Calculated properties

gas-phase reaction CH3CH2OH + cyclo[CH2SiH2CH2SiH2] → CH3CH2OSiH2CH2SiH2CH3, second reactant: a molecular model of a carbosilane ring of two Si; surface modeled: a low-k organosilicate by PBE0-D3(BJ)//ωB97X-D3(BJ) (remark: not checked against measurements) => enthalpy of reaction at 298 K -172.8 kJ mol⁻¹
gas-phase reaction WOBr2 → WOBr + Br by r2SCAN-D4//PBE0-D3(BJ) (remark: not checked against measurements; a ground state's spin is unsure) => reaction enthalpy at 298 K 394.9 kJ mol⁻¹
gas-phase reaction SnMe3(NHEt) → SnHMe3 + HN=CHMe by CCSD(T)//PBE0-D3(BJ) (remark: not checked against measurements) => reaction enthalpy at 298 K 86.5 kJ mol⁻¹
gas-phase reaction SiCl3N(C(CH3)(NCH(CH3)2))(CH(CH3)2) → SiCl3N(C(CH3)(NCHCH3))(CH(CH3)2) + CH3 by PBE0-D3(BJ) (remark: not checked against measurements) => reaction enthalpy at 298 K 304.5 kJ mol⁻¹, entropy change on reaction at a temperature of 298 K and a pressure of 1 bar 188 J/(mol K)
gas-phase reaction Si(CH3)3(OCH3) + Si(NH2)4 → Si(CH3)3(NHSi(NH2)3) + CH3OH, second reactant: a molecular model of an amino group; surface modeled: silicon nitride by PBE0-D3(BJ)//ωB97X-D3(BJ) (remark: not checked against measurements) => enthalpy of reaction at 298 K 31.9 kJ mol⁻¹
the gas-phase abstraction VOCl3 + H → VOCl2 + HCl by PW6B95-D3(BJ)//ωB97X-D3(BJ) (remark: the same calculation in ωB97M-V missed its lab check on transition metals' reaction enthalpies) => enthalpy of reaction at 298 K -125.6 kJ mol⁻¹
protolysis reaction TiCl4(g) + HN(CH3)2(g) → Ti(N(CH3)2)Cl3(g) + HCl(g) by r2SCAN-D4//ωB97X-D3(BJ) (remark: the same calculation in ωB97M-V missed its lab check on transition metals' reaction enthalpies) => enthalpy of reaction at 298 K 31.0 kJ mol⁻¹
gas-phase reaction Hdmap → CH3CHCHN(CH3)CH3 + H2O, Hdmap: 1-dimethylamino-2-propanol by r2SCAN-D4//PBE0-D3(BJ) (remark: not checked against measurements) => reaction enthalpy at 298 K 38.1 kJ mol⁻¹